[HSE06 hybrid DFT] L21 AlCu2Ti, Si incorporated on the Al sublattice, sublattice concentration 1/8: substitutional energy = 0.58 eV
[HISS] Y8As4PSe3 (R-3m, No. 166): density of states within about 0.4 eV of the Fermi energy = 0.246 states/eV per atom
[SevenNet-0 (machine-learned potential)] MoP (P3m1, No. 156), Gd incorporated on the Mo sublattice, sublattice concentration 1/18: substitutional energy = -0.54 eV
[HSE06 hybrid DFT] Ta2Hf6C5N3 (Pm, No. 6): density of states within about 0.4 eV of the Fermi energy = 0.222 states/eV per atom
[rev-vdW-DF2] Cu2Sr5O8 (I4/mmm, No. 139), Pb incorporated on the Sr sublattice (site 2 of 2), sublattice concentration 1/15 (remark: doubtful: it includes the strain energy of another functional's geometry): substitutional energy = 3.85 eV
[DFT-LDA] Zr2TiSe3Te3 (Cm), Bi substituting for Se (next to 3 Zr), 1 in 9 (remark: doubtful: it includes the strain energy of another functional's geometry): substitutional energy = 2.17 eV
[mBJ] Al4CaBaO8 (Pm, No. 6) (remark: doubtful): effective mass of electrons = 1.81 m_0
[r²SCAN+D3(BJ)-ATM] AgYLa2 (C2/m, No. 12), neutral Ag interstitial, 32-atom supercell: density of states within about 0.4 eV of the Fermi energy = 1.045 states/eV per atom
[HSE06 hybrid DFT] TaAs (I41md, No. 109), Zr incorporated on the Ta sublattice, sublattice concentration 1/18 (remark: doubtful): substitutional energy = -1.05 eV
[DFT-LDA] Zr3TiN4 (I4/mmm), (100) surface, 11.2 Å film: density of states within about 0.2 eV of the Fermi energy = 0.390 states/eV per atom
[DD-RSH-CAM] Al3PAs2 (I-4m2, No. 119): theoretical largest eigenvalue gap in the neighborhood of the Fermi level = 2.178 eV, theoretical gap between the highest occupied and lowest unoccupied levels = 2.178 eV
[r2SCAN meta-GGA] NiSrO3 (P63mc, No. 186): hole eff. mass (directional harmonic avg.) = 4.048 m_0
[HSE06 hybrid DFT] CaAuAgIn (F-43m), (110) surface, 7.3 Å film (remark: doubtful): density of states within about 0.2 eV of the Fermi energy = 0.307 states/eV per atom
[DFT-LDA] Sr3SiO (Pnma), As substituting for Si, 1 in 8 (remark: doubtful: it includes the strain energy of another functional's geometry): substitutional energy = -1.43 eV
[DFT (PBEsol)] CsCl-type CoSi, Zn incorporated on the Co sublattice, sublattice concentration 1/16: density of states within about 0.4 eV of the Fermi energy = 0.730 states/eV per atom, spin polarization near the Fermi level = -19.52 %, M_tot per cell = 4.36 μ_B, maximum local spin moment = 0.432 μ_B
[DFT (PBEsol)] GaLa2N3 (C2/c, No. 15): formation energy = -1.15 eV per atom
[rVV10] TiSTe (P2/m, No. 10), freestanding sheet, layer count 1: electron work function = 5.19 eV
[r2SCAN meta-GGA] AlZnPdBa (R3m, No. 160), neutral Zn on the Al site, 32-site supercell, all Δμ = 0 relative to the elemental phases: defect formation enthalpy ΔHf = 0.28 eV
[PET-OMat-S (machine-learned potential)] In5Sc3 (Cmmm, No. 65), neutral Sc on the In site (site 3 of 3), 32-atom cell, Sc-rich growth conditions: defect formation enthalpy ΔHf = -0.34 eV
[r2SCAN meta-GGA] Hf2WTiC4 (R3m), (11-20) surface, 6.3 Å film: electron work function = 3.52 eV
[r2SCAN meta-GGA] MgTiPd (P4/nmm), Ta substituting for Ti, 1 in 8: substitutional energy = 0.33 eV
[vdW-DF-cx] Al3InMg2O8 (C2/m, No. 12), neutral Al vacancy defect (6-fold site), 28-site supercell, all Δμ = 0 relative to the elemental phases (remark: doubtful: it includes the strain energy of another functional's geometry): defect formation enthalpy ΔHf = 12.15 eV
[HSE06 hybrid DFT] Cs2H2SSe (P-1, No. 2): median of the energy distribution of optical transitions = 8.879 eV
[DFT (PBEsol)] RuUSi (Pnma, No. 62), Y incorporated on the U sublattice, sublattice concentration 1/8: spin polarization near the Fermi level = 22.66 %, M_tot per cell = 7.252 μ_B, maximum local spin moment = 1.282 μ_B
[DFT (PBEsol)] Co3Fe2 (R-3m, No. 166) (remark: not the ground state): density of states within about 0.2 eV of the Fermi energy = 1.322 states/eV per atom, spin polarization near the Fermi level = -10.80 %, maximum local spin moment = 1.887 μ_B
[r²SCAN+SOC] PdLaGeN (P4/nmm, No. 129), (100) slab, t_film = 7.9 Å: theoretical band-gap energy = 0.00 eV
[r2SCAN meta-GGA] LaIr3Pt2 (P6/mmm), Co substituting for Pt, 1 in 12: substitutional energy = 1.01 eV
[PET-OMAD-S (machine-learned potential)] Nb2WMo6 (C2/m) (remark: without LO-TO splitting): highest optical phonon frequency at Γ = 252 cm⁻¹
[PBEsol+U] AlMnY3S7 (P63, No. 173), Bi incorporated on the S sublattice (site 3 of 3), sublattice concentration 1/14 (remark: not the ground state): theoretical gap between the highest occupied and lowest unoccupied levels = 0.340 eV
[HSE06 hybrid DFT] Al4ScY3 (P4/mmm, No. 123), (110) slab, t_film = 12.4 Å: density of states within about 0.2 eV of the Fermi energy = 0.376 states/eV per atom
[HSE06 hybrid DFT] TiCoNi4Al4 (P1), neutral Ni vacancy (next to 6 Al and 2 Ti), 30-atom cell: density of states within about 0.4 eV of the Fermi energy = 0.359 states/eV per atom
[r2SCAN meta-GGA] Ag4YMg6 (P-6m2, No. 187), neutral Ag vacancy defect (9-fold site), 33-atom supercell: average outward relaxation of the first-neighbor shell around the defect = -0.080 Å, largest atomic shift in the host crystal = 0.177 Å